Calculated properties

CaCdAgIn (space group F-43m); r2SCAN+SOC; electronic DOS in a window of about ±0.2 eV centered on the Fermi energy: 0.300 states/eV per atom; average vF: 9.229 10⁵ m/s
S₂Ti (space group No. 136), at 2 GPa; DFT (r2SCAN); lattice parameter a: 5.821 angstrom; c-axis length: 3.402 angstrom; density: 3.226 g/cm3; ⟨dNN⟩: 2.359 angstrom; shortest S nearest-neighbour distance: 2.359 angstrom; largest S–ligand distance in the first coordination shell: 2.482 angstrom; vs expt.: S2Ti (C6, P-3m1) at ambient pressure: density = 3.27 g/cm³
MgCd2HgSe4 (space group I-42m); hybrid DFT (HSE06); computed band gap: 1.55 eV
CY₂ (space group No. 164); DFT (PBEsol); heat of formation: -0.31 eV atom⁻¹
Al₄IrNi₂Rh (space group No. 25); MS2; mean atomic volume: 12.6 Å³/atom
CuGa₂Ni₂RuTa₂ (space group No. 21), on the lattice of V2CuRuNi2Ga2; DFT (PBEsol); lowest q = 0 optical phonon frequency ν_opt (minus sign if imaginary): 62.29 cm-1
MoAlSi (space group Fdd2); HSE12s+SOC; computed band gap: 0.00 eV
Ge₂HfW₂Zr (space group No. 107), on the lattice of HfZrV2Ge2; r2SCAN+SOC; electronic DOS in a window of about ±0.2 eV centered on the Fermi energy: 0.383 states/eV per atom
CaHg3F8 (space group Pm-3m); DFT (PBEsol); computed band gap: 1.60 eV
AsCa₂Cu₂P (space group No. 187), +1.6% uniaxial strain along [1-100]; r2SCAN+SOC; strain energy Es: 2.410 meV/atom; axial stress under uniaxial loading (tensile positive): 2.569 GPa
FeMn₂Rh₃Zr₆ (space group No. 65); DFT (r2SCAN); mean bond length at the Fe site for 8-fold coordination: 2.761 angstrom
In₂Mn (space group No. 123); r2SCAN+SOC; total magnetic moment per atom: 1.14 Bohr magnetons per atom